rev-vdW-DF2 predicts that NHNH_ads on copper (111) has a zero-point energy change on adsorption (ΔZPE) of 0.04 eV, a net Bader charge of the adsorbate of -0.51 e, a work-function difference between the surface with and without the adsorbate, one adsorbate per 0.9 nm² of -0.77 eV and a highest adsorbate normal-mode frequency (harmonic approximation) of 3298 cm^-1. a collision-limit estimate on ωB97M-V//PBE0-D3(BJ) gives the gas-phase reaction AlBr3 → AlBr2 + Br (remark: not checked against measurements) an upper bound on log10(k∞/s⁻¹) at 200 °C of -27.3, an upper bound on log10(k∞/s⁻¹) at 300 °C of -19.6 and an upper bound on log10(k∞/s⁻¹) at 400 °C of -14.1. B2GP-PLYP-D3(BJ)//ωB97X-D3(BJ) predicts that the gas-phase dissociative ionization e⁻ + BCl2(OiPr) → BCl(OiPr)⁺ + Cl + 2 e⁻ (remark: not checked against measurements) has a thermochemical reaction threshold ΔE(0 K) of 11.27 eV. scalar-relativistic r²SCAN predicts that an isolated pair of neutral S and K atoms (lowest electronic state found, spin-unrestricted) has a N↑ − N↓ at 0.15 Å separation of 3, a N↑ − N↓ at 0.2 Å separation of 3, a N↑ − N↓ at 0.25 Å separation of 3, a N↑ − N↓ at 0.3 Å separation of 3, a N↑ − N↓ at 0.35 Å separation of 1 and a N↑ − N↓ at 0.4 Å separation of 1. ωB97M-V//r²SCAN+rVV10 predicts that the WOCl4 adsorption complex on OH-covered amorphous Al2O3, with 7.2 OH groups/nm² (associative (non-dissociative) adsorption at 0.90 nm⁻²) (remark: not checked against measurements; one small patch, and a learned potential made the glass; the surface is metastable, as it has a lower form; a bond of the surface opens) has an adsorbate binding energy E_b (more negative = stronger binding) of -1.82 eV. HSE06 + transition-state theory with a kT/h prefactor predicts that DB_Si (Ge2Si back-bond configuration) near the Si0.75Ge0.25(001)/SiO2/HfO2 interface (Si0.75Ge0.25 at the in-plane lattice constant of Si) (0.6 Å into the Si0.75Ge0.25 from interface 4, the lower (001) face of Si0.75Ge0.25 against SiO2, total charge 0, reaction: Si-F + H2O → Si-OH + HF) (remark: one path at one site in one model; not checked against measurements) has an order of magnitude, log10(k/s⁻¹), of the forward rate with zero-point vibrational energy correction at 125 °C of -6.8, an order of magnitude, log10(k/s⁻¹), of the forward rate with zero-point vibrational energy correction at 400 °C of 1.5, a log10 k_r (s⁻¹, ZPE-corrected, T = 125 °C) of -3.3 and a log10 k_r (s⁻¹, ZPE-corrected, T = 400 °C) of 3.6. scalar-relativistic ωB97M-V gives an isolated pair of neutral F and Ba atoms (lowest electronic state found, relative to the separate atoms) (remark: not checked against measurements) an interaction energy ΔE_int at 1.1 Å of 42.93 eV, an interaction energy ΔE_int at 1.2 Å of 24.63 eV, an interaction energy ΔE_int at 1.3 Å of 13.48 eV, an interaction energy ΔE_int at 1.4 Å of 6.476 eV, an interaction energy ΔE_int at 1.5 Å of 1.928 eV and an interaction energy ΔE_int at 1.6 Å of -1.097 eV. HSE06+rVV10 on r²SCAN+rVV10 geometries gives one Cr adatom on a free-standing one-layer h-BN sheet with a single B vacancy whose 3 rim atoms are O in place of the host atoms (adsorption geometry, 71-atom sheet under periodic boundary conditions) a HOMO energy relative to the vacuum level on the atom's side of -3.34 eV and a lowest unoccupied level relative to vacuum on the atom side of -1.72 eV. HSE06 + a hydrogenic model with r²SCAN's band mass gives the point defect Nb_Sn in rutile tin dioxide (remark: less sure for a partly filled d or f shell; the host's gap may be too narrow; this method missed its lab check) a (+/0) defect level above the top of the valence band of 2.84 eV and a (+/0) defect level below the bottom of the conduction band of 0.03 eV. r2SCAN meta-GGA predicts that an interstitial Ag solute atom in amorphous Si:H with c_H = 10 at.% (charge state -1, ground-state site in each structural model, averaged over models) (remark: this method missed its lab check; a learned potential made the glass) has a d_min(Ag–X), X = any neighbouring atom of 2.50 angstrom. r²SCAN ΔSCF on HSE06 geometries predicts that an O atom (bonded to 1 Ga at 1.80 Å and 2 Zn at 1.98 to 2.00 Å; 3.3 Å from the defect's centre; 1.2 Å into the amorphous InGaZnO4 from the interface) at an O vacancy with added N (charge +3; spin moment 2 μB; 2.7 Å into the amorphous InGaZnO4 from the interface) in a stack of amorphous Al2O3 on an amorphous InGaZnO4 substrate (remark: atoms' shifts narrowly missed their lab check; one small model of the interface; the mean of any spin-split line; includes a wider rearrangement of the stack; atoms move off their sites) has an E_B − ⟨E_B⟩ for O 1s (average taken inside the amorphous InGaZnO4 without the defect) of 1.09 eV. ωB97M-V//ωB97X-D3(BJ) predicts that gaseous FeCl(CO)4 (name: tetracarbonylchloroiron) has a Fe 3d character of the orbital vacated on vertical ionization of 65 %, a Cl 3p character of the orbital vacated on vertical ionization of 9 %, a C 2p character of the orbital vacated on vertical ionization of 9 %, a C 2s character of the orbital vacated on vertical ionization of 8 %, an O 2p character of the orbital vacated on vertical ionization of 4 % and a r.m.s. radius of the orbital that loses an electron on vertical ionisation of 1.4 angstrom. DFT (PBEsol) gives (Ca, Hf)-codoped w-AlN with Ca on 16.7% and Hf on 16.7% of cation sites (cell and ions relaxed to zero stress, one Al32Ca8Hf8N48 SQS cell, single ferroelectric domain) (remark: not checked against measurements) a piezoelectric coefficient e33 of 1.85 C/m², a piezoelectric coefficient e31 of -0.73 C/m², a piezoelectric coefficient e15 of -0.33 C/m² and an e31,eff of a substrate-clamped thin film of -1.76 C/m². PBEsol ΔSCF on HSE06 geometries gives a Si atom (bonded to 4 N at 1.64 to 1.82 Å; 2.0 Å from the defect's centre; 3.0 Å into the amorphous Si3N4 from the interface at the N face (000-1) of Al0.25Ga0.75N) at an N vacancy (charge -1; 2.3 Å into the amorphous Si3N4 from the interface at the N face (000-1) of Al0.25Ga0.75N) in a stack of Si3N4/Al0.25Ga0.75N structure with polar interfaces (remark: atoms' shifts narrowly missed their lab check; one small model of the interface; includes a wider rearrangement of the stack; a bond of the stack has broken; the frozen core made Si's shifts 12% too large in test molecules) an E_B − ⟨E_B⟩ for Si 2p (average taken inside the amorphous Si3N4 without the defect) of -1.33 eV, a Si 2p binding energy shift due to initial-state effects, relative to the line averaged over the interior of the amorphous Si3N4 before the defect is introduced of -1.28 eV and a core-hole relaxation contribution to the Si 2p chemical shift vs. the defect-free a-Si3N4 interior average of -0.05 eV. r²SCAN + SOC + Boltzmann transport with a constant mean free path predicts that Ba2Pd5Ge4 in #64 (crystal structure from r2SCAN, cell edges c, a, b in order of increasing length) (remark: not checked against measurements) has a [ρ(B) − ρ(0)]/ρ(0) (orbital, B ⊥ J, mean of three axes, Bλ = 100 T nm) of 3.2 %, a [ρ(B) − ρ(0)]/ρ(0) (orbital, B ⊥ J, mean of three axes, Bλ = 1000 T nm) of 65 %, a longitudinal orbital magnetoresistance Δρ/ρ at Bℓ = 100 T nm, averaged over three axes of 1.1 % and a longitudinal orbital magnetoresistance Δρ/ρ at Bℓ = 1000 T nm, averaged over three axes of 16 %. r²SCAN + T-matrix and Boltzmann transport gives the point defect Na_Al in wurtzite aluminum nitride in #186 (q = -2, defect density 1×10²⁰ cm⁻³, without phonon-carrier scattering) (remark: this method missed its lab check on dopants that give free carriers) a mode-averaged phonon scattering rate at 2 THz due solely to defect-induced mass disorder of 0.0025 ns⁻¹, a mode-averaged phonon scattering rate at 3 THz due solely to defect-induced mass disorder of 0.013 ns⁻¹, a mode-averaged phonon scattering rate at 4 THz due solely to defect-induced mass disorder of 0.042 ns⁻¹, a mode-averaged phonon scattering rate at 6 THz due solely to defect-induced mass disorder of 0.27 ns⁻¹, a mode-averaged phonon scattering rate at 8 THz due solely to defect-induced mass disorder of 2.0 ns⁻¹ and a mode-averaged phonon scattering rate at 12 THz due solely to defect-induced mass disorder of 4.2 ns⁻¹. PBE0-D3(BJ) predicts that the gas-phase reaction TiBr4 + H2S → TiBr3(SH) + HBr (remark: not checked against measurements) has a 298 K reaction enthalpy of 53.0 kJ mol⁻¹ and a ΔrS(298 K, 1 bar) of 20 J/(mol K). ωB97M-V/C-PCM//B3LYP-D4 predicts that the aqueous reaction CH3C(O)OOH + SiH2(OH)(PH2) → CH3COOH + SiH2(OH)(OPH2) (undissociated molecules at 1 mol/L in pure water, no explicit solvent) (remark: checked against only a few measurements) has a Gibbs free energy of reaction at 25 °C of -403.8 kJ mol⁻¹. PBEsol on HSE06 geometries gives a Si dangling bond (backed by two Si and one O) (charge 0; spin moment 1 μB; 0.4 Å into the Si from the Si/SiO2 interface at the channel's upper face; nearest its centre are Si at 0.0 Å, O at 1.7 Å and Si at 2.3 Å) in a stack of HfO2/nitrided SiO2 on Si(001) (remark: atoms' shifts narrowly missed their lab check; one small model of the interface) a defect-induced Si 2p BE shift in the initial-state approximation (one atom, 0.0 Å from the defect center) of 0.18 eV, a defect-induced O 1s BE shift in the initial-state approximation (one atom, 1.7 Å from the defect center) of 0.11 eV, a defect-induced Si 2p BE shift in the initial-state approximation (one atom, 2.3 Å from the defect center) of 0.08 eV, a defect-induced Si 2p BE shift in the initial-state approximation (one atom, 2.4 Å from the defect center) of 0.07 eV, a defect-induced Si 2p BE shift in the initial-state approximation (one atom, 3.1 Å from the defect center) of 0.03 eV and a defect-induced Si 2p BE shift in the initial-state approximation (one atom, 3.6 Å from the defect center) of 0.02 eV. transition-state theory with Eckart tunneling on PW6B95-D3(BJ)//ωB97X-D3(BJ) gives the gas-phase reaction Si(CH3)3(NHSi(CH3)3) + cyclo[NHSiH2NHSiH2] → Si(CH3)3(NHSiH2NHSiH2NHSi(CH3)3) (second reactant: a molecular model of a silazane ring of two Si; surface modeled: silicon nitride) (remark: not checked against measurements; a structure keeps a stray imaginary mode) a log10 of the high-pressure-limit rate constant (cm³ molecule⁻¹ s⁻¹) at 100 °C of -27.7, a log10 of the high-pressure-limit rate constant (cm³ molecule⁻¹ s⁻¹) at 200 °C of -25.6, a log10 of the high-pressure-limit rate constant (cm³ molecule⁻¹ s⁻¹) at 300 °C of -24.2 and a log10 of the high-pressure-limit rate constant (cm³ molecule⁻¹ s⁻¹) at 400 °C of -23.1. HISS predicts that Sb on Ge's site next to a vacancy of Ge in diamond-cubic Ge in Fd-3m (net spin 1 μB at charge 0 and 2 μB at charge -1) (remark: the spin is unsure; such values missed their lab check) has an E_em for electron capture at q = 0 (vertical, if radiative) of 0.64 eV, a vertical defect-to-conduction-band transition energy, initial charge -1 of 0.85 eV, a vertical emission energy for radiative hole capture at charge state -1 of 0.21 eV and an E_opt (vertical), hole photoionization to the valence band from charge 0 of 0.42 eV. DFT-LDA predicts that Ce-doped polar orthorhombic ZrO2 (Pca2₁) with Ce on 12.5% of cation sites (fully relaxed, one Zr28Ce4O64 special quasirandom structure (SQS), single-domain, x_1 along the long axis and x_3 along P, with P referenced to fluorite) (remark: not checked against measurements) has an elastic stiffness constant C11 of 374 GPa, an elastic stiffness constant C22 of 387 GPa, an elastic stiffness constant C33 of 375 GPa, an elastic stiffness constant C23 of 143 GPa, an elastic stiffness constant C13 of 138 GPa and an elastic stiffness constant C12 of 161 GPa. PBE0-D3(BJ)//ωB97X-D3(BJ) gives dissociative ionization of gaseous SnF2Br2 into SnF2Br + Br⁺ + 2 e⁻ by electron impact (remark: not checked against measurements) a thermochemical reaction threshold ΔE(0 K) of 14.73 eV. r²SCAN + harmonic transition-state theory predicts that a Si dangling bond (backed by two Si and one Ge, a centre of the Pb family) near the interface of SiO2 on Si0.5Ge0.5(001) strained to Si (0.9 Å into the Si0.5Ge0.5 from interface 1, total charge 0, reaction: Si• + H2 → Si-H + H) (remark: one path at one site in one model; the released atom ends up bonded, not free; the reactants have a lower arrangement; only H's modes are counted; no tunnelling; the same calculation in HSE06 missed its lab check) has a forward kinetic isotope effect, k_H/k_D, at 125 °C of 4.6 and a forward kinetic isotope effect, k_H/k_D, at 400 °C of 2.8. LAK with a full core hole on r²SCAN geometries gives an O atom (neighbours Zn at 1.96 Å (which has 5 O), Zn at 2.05 Å (4 O), In at 2.16 Å (6 O), In at 2.24 Å (5 O)) in amorphous phase of In-Ga-Zn-O with 5:1:6 cation stoichiometry (pristine structure from quench run 1, 1 eV line broadening, absolute energy scale set by the measured peak of ZnO) (remark: such values missed their lab check; a learned potential made the glass) an onset energy of the oxygen K-edge NEXAFS spectrum at the 0.25 Mb level of 531.40 eV, an O K-edge XAS centroid (528–548 eV) of 538.51 eV, an O K-edge XAS peak position (1st of 3 peaks) of 534.0 eV, an energy of the 2nd of 3 maxima in the oxygen K-edge X-ray absorption spectrum of 538.4 eV and an O K-edge photoabsorption peak location (no. 3 of 3) of 545.9 eV. a collision-limit estimate on r²SCAN-D4//PBE0-D3(BJ) predicts that the gas-phase reaction MoFCl4 → MoFCl3 + Cl (remark: not checked against measurements) has an upper bound on log10(k∞/s⁻¹) at 200 °C of -8.4, an upper bound on log10(k∞/s⁻¹) at 300 °C of -4.0 and an upper bound on log10(k∞/s⁻¹) at 400 °C of -0.9. rev-vdW-DF2 predicts that the Ta(CH3)3Cl2 + SiCl3 → Ta(CH3)3Cl + SiCl4 reaction with all species adsorbed on Si-terminated TaSi2(10-12) has a Ta-Cl bond length in the transition state (breaking bond) of 3.34 angstrom, a transition-state Cl–Si distance for the bond being formed of 2.20 angstrom, an absolute value of the transition-state imaginary frequency, frozen slab of 115 cm^-1, a net Bader charge on the adsorbate in the activated complex of -0.93 e and a ΔE_ZPE‡ for the forward reaction of -0.01 eV. a mean-field microkinetic model on rev-vdW-DF2 (worse than guessing on published processes) gives thermal atomic layer deposition of rhodium from Rh(cod)Cp and N2H4 on the Rh(111) surface (doses: 10 Pa for 2 s then 100 Pa for 10 s, with 5 s purges, cod: 1,5-cyclooctadiene) (remark: this model missed its lab check; the model has no sink for the precursor's carbon, so any that stays limits growth; self-limited growth) a net Rh gain per ALD cycle at a substrate temperature of 400 °C of 1.4 atoms/nm². PBE0-D3(BJ)//ωB97X-D3(BJ) predicts that the dissociative attachment process e + FeH(CO)4 → H⁻ + Fe(CO)4 in the gas phase (remark: not checked against measurements; the double hybrid and the other functionals disagree; a ground state's spin is unsure) has a thermochemical reaction threshold ΔE(0 K) of 1.88 eV. PBEsol ΔSCF on r²SCAN+rVV10 geometries predicts that a C atom (bonded to 3 H and O; one of 4 alike) of intact adsorbed Ti(OMe)4 on amorphous SiO2 with 4.1 OH per nm² (coverage 0.69 per nm²) (remark: not checked against measurements; one small patch, and a learned potential made the glass; the surface is metastable, as it has a lower form) has a core-level C 1s binding-energy shift (relative to C bonded to 3 H and O in gaseous Ti(OMe)4) of 0.11 eV. r²SCAN molecular dynamics gives a lattice N atom given an initial recoil energy in silicon nitride (β-Si3N4 structure, PKA on a threefold axis, coordinated by 3 Si, 182-atom supercell, T = 0 K, recoil direction [-0.17 -0.01 0.19 -1], 70° from the direction to a bonded neighbor, impact parameter 1.2 Å with the N atom 3.8 Å ahead) (remark: not checked against measurements; from the kinematics of one head-on collision with a free atom) a kinematic threshold energy E_th of incident H ions for any lasting lattice damage of 59.9 eV, a kinematic threshold energy E_th of incident He ions for any lasting lattice damage of 21.7 eV, a kinematic threshold energy E_th of incident B ions for any lasting lattice damage of 15.3 eV, a kinematic threshold energy E_th of incident F ions for any lasting lattice damage of 15.4 eV, a kinematic threshold energy E_th of incident Ar ions for any lasting lattice damage of 19.5 eV and a kinematic threshold energy E_th of incident As ions for any lasting lattice damage of 28.3 eV. r²SCAN-D4//ωB97X-D3(BJ) gives gaseous IrCl(CO)3 (name: tricarbonylchloroiridium) (remark: not checked against measurements) an ionization energy without geometry relaxation of 9.18 eV, an adiabatic ionization potential of 9.09 eV, a vertical first electron affinity of 1.51 eV, an EA_adiab of 1.83 eV and a vertical detachment energy of the anion of 1.97 eV.